Relaxed structures from a DFT study of the reaction Al(CH3)2Cl* → Al(CH3)2* + Cl* on Al/Ni-terminated NiAl(110) precovered with 3.2 CH2CHCH2 per nm²

They can include metastable forms and reference structures, such as a clean host or a free molecule. Learned potentials proposed many of the starting structures, and made any amorphous part.

A slab (Al32C9H15Ni32), relaxed in rev-vdW-DF2 with the first 32 atoms held:
88
Lattice="9.9787 0 0 -3.3262 9.408 0 0 0 25" pbc="T T F"
Ni 0 0 6
Al 2.495 0 6
Ni 4.989 0 6
Al 7.484 0 6
Al -0.832 2.352 6
Ni 1.663 2.352 6
Al 4.158 2.352 6
Ni 6.652 2.352 6
Ni -1.663 4.704 6
Al 0.832 4.704 6
Ni 3.326 4.704 6
Al 5.821 4.704 6
Al -2.495 7.056 6
Ni 0 7.056 6
Al 2.495 7.056 6
Ni 4.989 7.056 6
Al 0.832 1.176 8.037
Ni 3.326 1.176 8.037
Al 5.821 1.176 8.037
Ni 8.316 1.176 8.037
Ni 0 3.528 8.037
Al 2.495 3.528 8.037
Ni 4.989 3.528 8.037
Al 7.484 3.528 8.037
Al -0.832 5.88 8.037
Ni 1.663 5.88 8.037
Al 4.158 5.88 8.037
Ni 6.653 5.88 8.037
Ni -1.663 8.232 8.037
Al 0.832 8.232 8.037
Ni 3.326 8.232 8.037
Al 5.821 8.232 8.037
Ni 4.991 0.01 9.996
Ni 6.66 2.32 10.031
Ni 1.621 2.373 10.013
Al 4.139 2.352 9.997
Ni -1.635 4.698 9.976
Al 5.798 4.703 9.999
Al 7.504 0.025 10.07
Al 9.136 2.334 10.074
Al 0.837 4.712 10.111
Ni 3.316 4.742 10.144
Al 2.481 7.021 10.086
Al -2.471 7.099 10.075
Ni 0.012 7.067 10.071
Ni 4.995 7.07 10.114
Al -0.842 9.395 10.066
Ni 6.621 9.373 10.198
Ni 4.971 3.47 11.899
Ni 6.65 5.839 11.865
Ni 3.319 8.246 11.904
Al 0.921 1.18 12.037
Ni 3.389 1.215 11.952
Al 7.41 3.61 11.978
Al -0.853 5.86 12.031
Al 5.814 1.167 12.131
Ni -0.08 3.478 12.113
Al 2.484 3.47 12.078
Al 0.901 8.264 12.076
Ni 8.278 1.262 12.185
Ni 1.635 5.854 12.222
Ni -1.541 8.228 12.193
Al 4.222 5.857 12.262
Al 5.779 8.217 12.27
C 8.915 1.905 14.144
C -0.662 3.313 14.077
C 7.573 1.44 14.164
C -1.156 7.706 14.189
C -2.278 8.549 14.217
C 2.565 5.25 14.277
C 3.951 5.683 14.319
C 1.464 6.118 14.301
C 6.32 8.053 14.262
H 6.788 2.175 14.384
H 8.524 3.999 14.418
H 2.37 4.175 14.408
H 1.249 0.186 14.479
H -0.295 1.211 14.487
H -1.321 6.662 14.477
H 6.287 6.985 14.522
H -0.203 8.122 14.522
H 7.376 0.451 14.582
H 0.268 3.525 14.621
H 0.505 5.71 14.615
H 1.66 7.143 14.628
H 4.654 4.945 14.719
H 4.084 6.677 14.762
H 5.658 8.624 14.928
